HSE06 ΔSCF on r²SCAN+rVV10 geometries run on hydroxylated m-HfO2(-111) with terminal and bridging OH coverages of 2.3 and 2.3 nm⁻², Si atom (in I3Si; bonded to 3 I, and to O of the surface) of reacted SiI4 (split into I3Si (on Hf and O) and I (on Hf)), surface coverage 0.76 nm⁻² (remark: its lab check passed, but had no case like this; other products may be lower) finished: core-level Si 2p3/2 binding energy (from the vacuum level of the adsorbate-free surface, calibrated to one measured line) = 107.94 eV
PBEsol ΔSCF on r²SCAN+rVV10 geometries run on Si(100)-(2×1), with one H on each dimer atom, surface Si atom (bonded to H and 2 Si, and to O of the adsorbate; level with the adsorbate-free surface's top heavy atom) beside reacted MoOCl4 (split into Cl4Mo (on H) and O (on Si)), coverage 0.85 per nm² (remark: its lab check passed, but had no case like this; other products may be lower) finished: core-level Si 2p3/2 binding energy (from the vacuum level of the adsorbate-free surface, calibrated to one measured line) = 105.23 eV, core-level Si 2p3/2 binding-energy shift (relative to the substrate's own line) = 1.24 eV